Computed values

TiPdNi2Si8 [Cmmm] | r2SCAN (remark: doubtful: it includes the strain energy of another functional's geometry) | E_f: -0.23 eV per atom
tetragonal GeSi₇ [P4̄m2, No. 115] | HSE06 | computed Eg (direct): 1.348 eV
trigonal ZnSnN₂ [P3m1, No. 156] | revPBE+D3(BJ) | volume per atom: 13.7 Å3/atom
ScInN2 [P4/mmm] | PBEsol | minimum optical phonon frequency ω_min at the Γ point (imaginary modes negative): 151.6 1/cm